DFT results

crystal; system; method; remark; log10 of the site-normalized net reaction rate in s⁻¹ at 150 °C, with competing channels neglected; log10 of the site-normalized net reaction rate in s⁻¹ at 250 °C, with competing channels neglected; log10 of the site-normalized net reaction rate in s⁻¹ at 350 °C, with competing channels neglected
a-SiO₂ slab with 4.1 surface OH per nm²; "reaction O-H* + HfCp2Me2 → O-Hf(C5H5)2Me* + CH4 (HfCp2Me2 = bis(cyclopentadienyl)dimethylhafnium) at a full inhibitor layer of butylphosphonic acid (bound by BuPO3H2 + OH* → PC4H10O3* + H2O; 3.4 per nm²), less one molecule per cell,, 1.45 nm² cell, gas at 10 Pa"; transition-state theory on r2SCAN+rVV10; "not checked against measurements; a higher saddle may lie on the way; a spectator ligand has slipped on or left its metal; one patch of a glass that a learned potential made; the slab has a lower form; with estimated vibrations"; -4.6; -4.4; -4.3